DFT results

YbNi₂Si₂(100) surface in I4/mmm, tetragonal, 7.8 Å thick film; PBEsol; surface energy: 1.8 J/m²
FeRh2Al3 in P4/mmm, neutral Fe-on-Rh antisite, 24-atom cell; WC; density of states within about 0.4 eV of the Fermi level: 0.525 states/eV per atom; spin polarisation near the Fermi level: -34.95 %; net spin moment of the cell: 2.26 μB; largest spin moment on one atom: 1.419 μB
Ni₇Ag₂ in P3̄1m, trigonal, V_Ni⁰ (next to 6 Ag and 6 Ni), 27-atom host supercell, Ni-rich regime; MACE-MPA-0 (machine-learned potential); formation energy: 0.5 eV
SrNiSi(110) surface in P2₁3, cubic, 8.8 Å thick film; HSEsol; work function: 2.4 eV